First-principles data

At the optB88-vdW level, FrZnI3 (P6_3/mmc, No. 194) shows a mean atomic volume of 40.0 Å³ per atom.
At the LDA level, K2GaInO4 (P2/m) (remark: doubtful) shows a directionally averaged hole effective mass (harmonic mean) of 1.325 m₀.
At the r²SCAN+SOC level, AlB5P5As (Pm, No. 6) (uniaxial strain ∥ [010]: -1%) shows a calculated bandgap energy of 0.00 eV.
At the PBEsol level, AgCu2Ga (P4/mmm, No. 123) shows a C13 of 130.9 GPa, a C33 of 149.6 GPa, a C44 of 73.44 GPa, a Hill-averaged Poisson ratio of 0.378, a polycrystalline P-wave velocity of 4.426 km/s and a polycrystalline shear wave velocity of 1.962 km/s.
According to PBEsol, ZrTiPbN2 (Cmcm, No. 63) has a formation enthalpy of -1.02 eV atom⁻¹.
According to PBEsol, HfPd2O6 (P-31m, No. 162) has a directionally averaged hole effective mass (harmonic mean) of 1.327 m₀, a Voigt–Reuss–Hill shear modulus of 93.79 GPa, a VRH Young's modulus of 246.2 GPa, a C11 of 360.2 GPa and a C12 of 176.8 GPa.
At the WC level, CsGeFBr2 (P2_1/m, No. 11) shows a directionally averaged hole effective mass (harmonic mean) of 1.029 m₀.
At the r2SCAN level, Mg4S2SeTe (Cm) shows a mean bond length at the Mg site for 4-fold coordination of 2.573 Å.
According to PET-OMat-S (machine-learned potential), HfTaAsP (P6_3mc, No. 186) has a softest optical mode frequency at q = 0 (negative if unstable) of 74.91 cm-1.
According to HSE06, Hf3Bi (Pm-3n, No. 223) (lattice parameters set to Nb3Bi values) has a density of states N(E) averaged over approximately EF ± 0.2 eV of 0.727 states/eV per atom.
According to r2SCAN, FeSi-type PdAl (biaxially strained by +2% in the (001) plane, cell otherwise fixed) has a density of states N(E) averaged over approximately EF ± 0.2 eV of 0.264 states/eV per atom, an E_strained − E_unstrained of 12.85 meV/atom and a ⟨σ∥⟩ (tension positive) of 6.778 GPa.
According to HSE06, Ga2SbS4 (I4/m, No. 87) (+1.6% equibiaxial strain in (001)) has a softest optical mode frequency at q = 0 (negative if unstable) of -51.31 cm-1.
According to PBEsol, Sc3CoAl3Ge2 (P-62m, No. 189) (+0.5% equibiaxial strain in (10-10)) (remark: without LO-TO splitting) has a highest Γ-point phonon frequency of 386 cm-1.
According to WC, zinc monoselenide (P6_3/mmc, No. 194) (remark: doubtful: it includes the strain energy of another functional's geometry) has an energy difference ΔE with respect to the zincblende phase of 272.5 meV/atom.
According to HISS, TaNbRu (I4mm) (remark: without LO-TO splitting) has a highest Γ-point phonon frequency of 279 cm-1.
According to SevenNet-0 (machine-learned potential), Sn2Ge4SiC (Fmm2) (+0.8% uniaxial strain along [001]) (remark: doubtful: it relaxed to a cell whose proportions differ from the given one's by over 8%; without LO-TO splitting) has a highest Γ-point phonon frequency of 529 cm-1.
At the r²SCAN+SOC level, NbMoRuPt (Ama2) shows a mean atomic volume of 15.6 Å³ per atom.
According to r2SCAN, Sn3PtS7Te (R3m) has a mean atomic volume of 24.4 Å³ per atom.
According to PBEsol, LaY2NC2 (P-3m1, No. 164) (biaxially strained by +2% in the (0001) plane, cell otherwise fixed) (remark: without LO-TO splitting) has a highest Γ-point phonon frequency of 438 cm-1.
At the MACE-MPA-0 (machine-learned potential) level, B3AlN3As (Cm) (remark: without LO-TO splitting) shows a highest Γ-point phonon frequency of 770 cm-1.
At the WC level, MnPd2 (C2/m, No. 12) (remark: not the ground state) shows a density of states N(E) averaged over approximately EF ± 0.2 eV of 0.474 states/eV per atom, a spin polarization ratio near the Fermi energy of -3.87 % and a max. atomic spin moment ms of 4.067 μ_B. Measurements on MnPd2 (orthorhombic, Pnma) find an ordered moment of 4 μB (powder, for Mn, sample with 32 at% Mn, neutron diffraction).
At the LDA level, La5SbP4 (Immm) shows a density of states N(E) averaged over approximately EF ± 0.2 eV of 0.147 states/eV per atom.
According to HSE06, B5N3PAs (Imm2, No. 44) (at p = 4 GPa) has a calculated bandgap energy of 1.26 eV.
At the LDA level, NaZrS2 (R-3m, No. 166) shows a density of states N(E) averaged over approximately EF ± 0.2 eV of 0.410 states/eV per atom and an average electron speed at the Fermi level of 5.012 10⁵ m/s.